Calculated properties

Crystal, Space group, Functional, Result
MgPd3O6, "Cmmm, orthorhombic", r²SCAN with spin–orbit coupling, magnitude of the valence-band spin splitting 0.00 meV; spin-splitting coefficient αVB 0.00 eV Å; spin splitting ΔCB 0.00 meV; spin-splitting coefficient α for conduction electrons 0.00 eV Å
ScAu2Zn4, P42/mnm, r2SCAN, density of electronic states at εF 0.32 per eV per atom